Calculated properties

When an In atom (bonded to 5 O; 3.55 Å from the defect) at an O vacancy holding two H (charge +2; as one H on metal and a hydroxyl; the missing O was bonded to 1 In, 1 Ga and 2 Zn; nearest metals Ga at 1.8 Å, In at 2.1 Å, Zn at 2.4 Å, Zn at 2.5 Å and In at 3.5 Å) in a-InGaZnO₄ model prepared by cooling at 270 K/ps is calculated with r2SCAN (remark: not checked against measurements; a learned potential made the glass; without the cell's charged background, about 0.2 eV higher per unit of positive charge; with the core hole its sign may differ), the initial-state indium 1s core-electron binding energy minus its mean value in the film without defects is 0.43 eV and the initial-state ΔBE(In 1s) vs. the same atom without the defect is 0.10 eV.